crystal & symmetry & case & theory & remark & result \\
\hline
Y4Te3Se2S2 & C2, monoclinic & - & DFT-r2SCAN & - & electron effective mass 0.47 m_e \\
Ge2ScSbSe5 & R3m, rhombohedral & - & DFT-HSE06 & - & theoretical energy band gap 0.2 eV \\
Ca2IrAgC & P4/mmm & - & PET-OMat-S (machine-learned potential) & without LO-TO splitting & highest-frequency Γ mode without LO–TO splitting 785 cm-1 \\
ScAl2Si2 & P-3m1, trigonal & - & LAK & - & E_f -0.3 eV/atom \\
CdBe3S2Te2 & Pm & - & DFT-HSE06 & - & average nearest-neighbor distance at the 4-coordinate Be site 2.330 angstrom \\
BaSr5Si2O10 & Fmm2, orthorhombic & - & DFT-r2SCAN & doubtful & direction-averaged hole mass m_h (harmonic mean) 1.289 m_e \\
NaTlCaS2 & C2/m & - & DFT-PBEsol & - & transverse wave speed c_T in a polycrystalline solid 1.386 km s⁻¹; Debye temperature Θ_D from the average sound velocity 159.7 K \\
KClF6 & R-3, rhombohedral & - & DFT-HSE06 & - & theoretical energy band gap 4.5 eV \\
Rb4PI & R-3m, rhombohedral & - & PET-OMat-S (machine-learned potential) & - & average volume per atom 52 Å³ per atom \\
VNb4 & R-3m, rhombohedral & - & PET-OMAD-S (machine-learned potential) & - & E_f 0.0 eV/atom \\
NaBeAs & P-6m2, hexagonal & at the lattice parameters of NaBeP & DFT (LDA) & - & frequency of the lowest Γ-point optical mode (negative values denote imaginary frequencies) 145.8 cm-1 \\
Al2RuCu & Fm-3m & on the lattice of Ti2RuCu & WC & - & density of states within about 0.2 eV of the Fermi energy 0.444 states/eV per atom; average band velocity magnitude at E_F 6.449 10⁵ m/s \\
Hf2Zr2Co4ZnCd & C2, monoclinic & - & DFT-HSE06 & - & theoretical energy band gap 0.0 eV \\
Nb2PdSi2 & Immm, orthorhombic & - & DFT-PBEsol & - & average volume per atom 15 Å³ per atom \\
LiCoNiGe & F-43m, cubic & - & WC & - & theoretical energy band gap 0.0 eV \\
CaAu2AgZn2 & P-3m1, trigonal & - & DFT-HSE06 & - & compression modulus 65 GPa \\
YAu2Si2 & I4/mmm & - & GAM & - & theoretical energy band gap 0.0 eV \\
TaRh2 & P63/mmc & - & r2SCAN+SOC & - & E_f -0.6 eV/atom \\
La6AsPSe4 & C2/m, monoclinic & - & DFT-r2SCAN & without LO-TO splitting & highest-frequency Γ mode without LO–TO splitting 251 cm-1 \\
CaY2F8 & C2/m, monoclinic & - & DFT-PBEsol & - & E_f -4.0 eV/atom \\
AlB2-type ScZn2 & - & ε_biax = -2% in the (0001) plane & DFT-HSE06 & - & frequency of the lowest Γ-point optical mode (negative values denote imaginary frequencies) 115.7 cm-1 \\
Hf2GaAl3 & R-3m, rhombohedral & - & WC & - & average volume per atom 17 Å³ per atom \\
AsFCl2 & Cm, monoclinic & at 3 GPa & r2SCAN+D3(BJ) & - & frequency of the lowest Γ-point optical mode (negative values denote imaginary frequencies) 84.38 cm-1 \\
K2PbSTe & P21/m, monoclinic & under +3.6% shear between [100] and [010] & DFT-r2SCAN & - & frequency of the lowest Γ-point optical mode (negative values denote imaginary frequencies) 35.53 cm-1; average ε_∞ 5.003; polarization-averaged long-wavelength refractive index 2.237 \\
InGa3P2Sb2 & Pm, monoclinic & - & DFT-HSE06 & - & E_f -0.2 eV/atom \\
TiSiC2 & P-4m2 & - & DFT-PBEsol & - & c13 138.2 GPa; c33 300.3 GPa; c44 47.15 GPa; Poisson's ratio (Voigt–Reuss–Hill average) 0.363; polycrystalline longitudinal elastic wave velocity v_l 8.627 km s⁻¹; transverse wave speed c_T in a polycrystalline solid 4.005 km s⁻¹ \\
Ba2TiTaO6 & Fm-3m, cubic & - & DFT-r2SCAN & - & E_f -3.3 eV/atom \\
Ca2RuRhN2 & Pmmm, orthorhombic & - & DFT (LDA) & - & density of states within about 0.4 eV of the Fermi energy 0.499 states/eV per atom \\
Mg2AgGaTe4 & I-42m, tetragonal & [001] axis strained uniaxially by +3% & DFT (LDA) & - & theoretical energy band gap 1.2 eV \\
InYSn2 & P4/mmm & - & vdW-DF & without LO-TO splitting & highest-frequency Γ mode without LO–TO splitting 134 cm-1 \\
V2WRh & P4/mmm, tetragonal & - & BLYP & doubtful & average band velocity magnitude at E_F 2.208 10⁵ m/s \\
YTiInGa & F-43m, cubic & at the lattice parameters of YScInGa & DFT-PBEsol & - & density of states within about 0.2 eV of the Fermi energy 1.165 states/eV per atom; average band velocity magnitude at E_F 2.469 10⁵ m/s; spin polarization ratio near the Fermi energy 49.82 %; maximum spin magnetic moment on a single atom 0.959 μ_B \\